At the r²SCAN level, Ge substituting for Al in CuAlSSe (I212121) (1 in 8) shows a substitution energy of 2.93 eV.
According to r²SCAN, MgAg2In (Fm-3m) has a lattice constant a of 6.689 Å, a density of 7.875 g/cm³, a mean distance to the nearest neighbour of 2.896 Å and a shortest distance between two atoms of 2.896 Å.